Computed values

Compound & Space group & System & Functional & Remark & Result \\
\hline
amorphous oxide with a metal composition of In:Ga:Zn = 3:1:2 & - & Ga atom (bonded to 4 O at 1.82 to 1.93 Å), non-defective cell, melt-quench realization 2 & r2SCAN & such values missed their lab check; a learned potential made the glass & ⁷¹Ga C_Q 21.4 MHz; EFG tensor asymmetry 0.41 \\
polar Pca2₁ HfO$_{2}$ with cation-site Ta and anion-site N fractions of 3.12% and 1.56% respectively & - & cell and ions relaxed to zero stress, single Hf$_{31}$TaO$_{63}$N SQS cell, single-domain state, 1 along the long axis, 3 along P measured from the fluorite phase & LDA & not checked against measurements & piezoelectric tensor element e33 -1.42 C/m2; piezoelectric tensor element e31 -1.34 C/m2; piezoelectric tensor element e32 -1.38 C/m2; piezoelectric tensor element e15 -0.19 C/m2; piezoelectric tensor element e24 0.73 C/m2 \\
rutile germanium dioxide & P4$_{2}$/mnm, tetragonal & indium-on-germanium substitution, q = -1, defect density 1×10²⁰ cm⁻³, without phonon-carrier scattering, orientational average & r2SCAN + T-matrix and Boltzmann transport & this method missed its lab check on dopants that give free carriers & LTC at room temperature with the defect modelled solely by its mass difference ΔM 49.8 W/(m·K) \\
gaseous Si(NCO)4 & - & name: tetrakis(isocyanato)silane & ωB97M-V without VV10//ωB97X-D3(BJ) & - & permanent dipole moment 0.06 D \\